DFT results

Compound & Space group & Method & Remark & Energy relative to the Pbcn structure [meV/atom] \\
\hline
akimotoite (MgSiO$_{3}$) & - & WC & doubtful: it includes the strain energy of another functional's geometry & 8.86 \\
cubic ZrO2 & Fm-3m & LDA & doubtful: it includes the strain energy of another functional's geometry & -80.36 \\
quartz-type GeO$_{2}$ & - & revPBE+D3 & - & 42.57 \\
TaAlO$_{4}$ & I4$_{1}$md & LAK & doubtful: it includes the strain energy of another functional's geometry & 45.86 \\